Simulation summary

compound & space group & theory & smallest vertical gap relative to the band gap E$_{g}$, both from DD-r2SCANH [eV] \\
\hline
magnesium telluromolybdate & No. 18 & DD-r²SCANH with spin-orbit coupling & 0.10 \\
lanthanum niobate & No. 36 & DD-r²SCANH with spin-orbit coupling & 0.18 \\
Li10Au3Zn4GaAl2As10 & C222 & DD-r²SCANH with spin-orbit coupling & 0.00 \\
Ag$_{2}$GeS$_{3}$ & No. 36 & DD-r²SCANH with spin-orbit coupling & 0.16 \\
LiYMgWN4 & I-4 & DD-r²SCANH with spin-orbit coupling & 0.05 \\
OsN$_{3}$F$_{2}$ & No. 2 & DD-r²SCANH with spin-orbit coupling & 0.05 \\
V2WO8 & Cmm2 & DD-r²SCANH with spin-orbit coupling & 0.58 \\
monoclinic RbVWO₆ & Cc & DD-r²SCANH with spin-orbit coupling & 0.27 \\
pyrochlore yttrium hafnate & - & DD-r²SCANH with spin-orbit coupling & 0.00 \\
RuSi$_{2}$ & No. 64 & DD-r²SCANH with spin-orbit coupling & 0.00 \\
RbCuTeS$_{3}$ & No. 61 & DD-r²SCANH with spin-orbit coupling & 0.00 \\
3R-MoS2 & R3m & DD-r²SCANH with spin-orbit coupling & 0.67 \\
chalcopyrite zinc germanium arsenide & No. 122 & DD-r²SCANH with spin-orbit coupling & 0.00 \\
KNaTeS$_{2}$ & No. 36 & DD-r²SCANH with spin-orbit coupling & 0.08 \\
InAsS$_{4}$ & No. 82 & DD-r²SCANH with spin-orbit coupling & 0.44 \\
BaLa$_{4}$Si$_{3}$O$_{13}$ & No. 11 & DD-r²SCANH with spin-orbit coupling & 0.00 \\
ZnGa$_{2}$ON$_{2}$ & No. 156 & DD-r²SCANH with spin-orbit coupling & 0.00 \\
Mg2B2O5 & P-1 & DD-r²SCANH & 0.10 \\
NaGaTe2 & I4/mcm & DD-r²SCANH with spin-orbit coupling & 0.27 \\